Computed values

We ran r2SCAN ΔSCF on the complex formed by a Si atom occupying a Ga lattice site and antisite Zn on the Ga sublattice in IGZO (InGaZnO4) (space group P2/m, monoclinic) (Ga and Zn ordered in rows, charge 0, atom: Zn with 5 O at 1.98 to 2.22 Å, part of the defect) (remark: such values missed their lab check, which had only other elements) and found that its ΔBE(Zn 2p) vs. defect-free bulk is -0.03 eV, its initial-state term of ΔEB(Zn 2p) (defective minus perfect crystal) is -0.08 eV and its final-state term of the Zn 2p CLS (referenced to the defect-free bulk) is 0.05 eV.

We ran r2SCAN ΔSCF on a Zn atom (with a share of the trapped electrons; neighbours O at 2.07, 2.17 and 2.21 Å; H at 1.74 Å; nearest metal Zn at 2.43 Å; 1.69 Å from the defect) at an O vacancy holding one H (charge -1; as H on metal; the missing O was bonded to 4 Zn; nearest metals Zn at 1.7 Å, Zn at 2.1 Å, Zn at 2.2 Å, Zn at 2.7 Å and Ga at 3.1 Å) in amorphous Ga-Zn oxide (Ga:Zn = 1:5) (remark: not checked against measurements; a learned potential made the glass; it may ionize in a larger cell; metals trap two of the electrons, and in HSE06 such forms are almost never as stable as charge +1; without the cell's charged background, about 0.2 eV higher per unit of positive charge) and found that its Zn 2p chemical shift in binding energy, referenced to the average of all Zn sites in the defect-free film is -0.14 eV.

When a Zn atom (neighbours O at 1.97, 2.00, 2.01 and 2.02 Å; nearest metal Zn at 3.04 Å) in In-Ga-Zn oxide (amorphous, 1:4:1 metal atomic ratio) (defect-free, quenched sample 2) is calculated with HSE06 ΔSCF on r2SCAN geometries (remark: not checked against measurements; a learned potential made the glass), the Zn 2p chemical shift in binding energy, referenced to the average of all Zn sites in the defect-free film is 0.03 eV.

When a Zn atom (neighbours O at 1.93, 1.94 and 2.04 Å; H at 1.64 Å; nearest metal In at 2.75 Å; 1.64 Å from the defect) at an O vacancy holding one H (charge -1; as H on metal; the missing O was bonded to 3 In and 1 Zn; nearest metals In at 1.9 Å, Zn at 2.3 Å, In at 2.3 Å, In at 2.5 Å and In at 3.7 Å) in In-Ga-Zn oxide (amorphous, 5:1:3 metal atomic ratio) is calculated with r2SCAN ΔSCF (remark: not checked against measurements; a learned potential made the glass; it may ionize in a larger cell; metals trap two of the electrons, and in HSE06 such forms are almost never as stable as charge +1; without the cell's charged background, about 0.2 eV higher per unit of positive charge), the Zn 2p chemical shift in binding energy, referenced to the average of all Zn sites in the defect-free film is -0.58 eV.